Computed values

crystal  system  method  substitution energy [eV]
NiAs-type STi  bromine on the sulfur site, 1/18 substitution  HSE  2.48